Computed values

Within r²SCAN+rVV10, tetragonal GdIn17Ga18As36 [P-4m2, no. 115] is found to have a G of 33 GPa and a tensile modulus of 84 GPa.
triclinic CuPd(HCO3)(NO3)3 [P-1, no. 2] was studied in r²SCAN+U+rVV10, where its G equals 10 GPa and its tensile modulus equals 26 GPa.
Sn3Ta7O20 [C2/c] was studied in r2SCAN, where its G equals 64 GPa and its tensile modulus equals 165 GPa.
Within r2SCAN, RbNaDy2O4 [R-3m] is found to have a G of 55 GPa and a tensile modulus of 138 GPa.
Within r2SCAN, orthorhombic LuO(OH) [Pmn21, no. 31] is found to have a G of 67 GPa and a tensile modulus of 169 GPa.
Within r2SCAN, orthorhombic Zr5In7Ga5Sn3 [Cccm, no. 66] is found to have a G of 64 GPa and a tensile modulus of 156 GPa.
tetragonal Th2TiC2Se2 [I4/mmm, no. 139] was studied in r2SCAN, where its G equals 68 GPa and its tensile modulus equals 170 GPa.
Within r2SCAN, NaFePt2 [Pnma] is found to have a G of 33 GPa and a tensile modulus of 89 GPa.
Within r²SCAN+rVV10, HfP2S6 [R3] is found to have a G of 15 GPa and a tensile modulus of 37 GPa.
Within r2SCAN, tetragonal SmMnSb2 [P4/nmm, no. 129] is found to have a G of 43 GPa and a tensile modulus of 106 GPa.
Within r2SCAN, rhombohedral TlBaBi2Nb3O12 [R32, no. 155] is found to have a G of 18 GPa and a tensile modulus of 47 GPa.
monoclinic K2Mo3O10 [C2/c, no. 15] was studied in r2SCAN, where its G equals 10 GPa and its tensile modulus equals 27 GPa.